Computed values

Within DFT (r2SCAN), CuPd2S4 [Cmmm] is found to have a mean Bader atomic volume of copper of 13.6 Å^3, a mean Bader atomic volume of palladium of 14.2 Å^3 and a mean Bader atomic volume of sulfur of 20.3 Å^3. AsScSeY [R3m, rhombohedral] was studied in DFT (r2SCAN), where its mean Bader atomic volume of yttrium equals 16.8 Å^3, its mean Bader atomic volume of scandium equals 11.4 Å^3, its mean Bader atomic volume of arsenic equals 31.0 Å^3 and its mean Bader atomic volume of selenium equals 31.6 Å^3. In3Ir [P42/mnm, tetragonal] was studied in DFT (r2SCAN), where its mean Bader atomic volume of iridium equals 22.6 Å^3 and its mean Bader atomic volume of indium equals 22.4 Å^3. F8NaZr2 [C2/m, monoclinic] was studied in DFT (r2SCAN), where its mean Bader atomic volume of sodium equals 9.1 Å^3, its mean Bader atomic volume of zirconium equals 10.6 Å^3 and its mean Bader atomic volume of fluorine equals 12.5 Å^3. Br6Cu2MnNa [C2/c, monoclinic] was studied in r2SCAN+U+rVV10, where its mean Bader atomic volume of sodium equals 9.0 Å^3, its mean Bader atomic volume of copper equals 14.9 Å^3, its mean Bader atomic volume of manganese equals 12.2 Å^3 and its mean Bader atomic volume of bromine equals 34.2 Å^3. GaI4La [C2/m, monoclinic] was studied in r2SCAN+rVV10, where its mean Bader atomic volume of lanthanum equals 23.3 Å^3, its mean Bader atomic volume of gallium equals 24.3 Å^3 and its mean Bader atomic volume of iodine equals 51.6 Å^3. Within DFT (r2SCAN), TlYb2 [Pnma, orthorhombic] is found to have a mean Bader atomic volume of ytterbium of 21.3 Å^3 and a mean Bader atomic volume of thallium of 45.6 Å^3. C2SbZnZr4 [P-6m2, hexagonal] was studied in DFT (r2SCAN), where its mean Bader atomic volume of zirconium equals 14.2 Å^3, its mean Bader atomic volume of zinc equals 25.0 Å^3, its mean Bader atomic volume of carbon equals 15.0 Å^3 and its mean Bader atomic volume of antimony equals 28.1 Å^3. Within DFT (r2SCAN), PdPt5As [P4/mmm] is found to have a mean Bader atomic volume of palladium of 14.0 Å^3, a mean Bader atomic volume of platinum of 17.0 Å^3 and a mean Bader atomic volume of arsenic of 12.4 Å^3. Cu3Pt2Sc4 [P-3m1, trigonal] was studied in DFT (r2SCAN), where its mean Bader atomic volume of scandium equals 11.0 Å^3, its mean Bader atomic volume of platinum equals 28.0 Å^3 and its mean Bader atomic volume of copper equals 18.0 Å^3. CaLuNi2Al4 [Amm2] was studied in DFT (r2SCAN), where its mean Bader atomic volume of calcium equals 13.2 Å^3, its mean Bader atomic volume of lutetium equals 16.2 Å^3, its mean Bader atomic volume of nickel equals 27.1 Å^3 and its mean Bader atomic volume of aluminum equals 14.1 Å^3. Cu2Hf3PtZn3 [P-62m, hexagonal] was studied in DFT (r2SCAN), where its mean Bader atomic volume of hafnium equals 14.5 Å^3, its mean Bader atomic volume of platinum equals 22.1 Å^3, its mean Bader atomic volume of copper equals 18.0 Å^3 and its mean Bader atomic volume of zinc equals 14.7 Å^3. La2W2C3 [P21/c] was studied in DFT (r2SCAN), where its mean Bader atomic volume of lanthanum equals 21.1 Å^3, its mean Bader atomic volume of tungsten equals 15.9 Å^3 and its mean Bader atomic volume of carbon equals 13.6 Å^3. PdCuZnIn [F-43m] was studied in DFT (r2SCAN), where its mean Bader atomic volume of palladium equals 18.2 Å^3, its mean Bader atomic volume of copper equals 13.6 Å^3, its mean Bader atomic volume of zinc equals 12.9 Å^3 and its mean Bader atomic volume of indium equals 16.1 Å^3. Ca3Mg4Sn4 [Immm] was studied in DFT (r2SCAN), where its mean Bader atomic volume of calcium equals 16.1 Å^3, its mean Bader atomic volume of magnesium equals 8.1 Å^3 and its mean Bader atomic volume of tin equals 52.5 Å^3. Within DFT (r2SCAN), AlCa2O6Ru [C2/m, monoclinic] is found to have a mean Bader atomic volume of calcium of 11.2 Å^3, a mean Bader atomic volume of aluminum of 3.1 Å^3, a mean Bader atomic volume of ruthenium of 9.5 Å^3 and a mean Bader atomic volume of oxygen of 12.0 Å^3.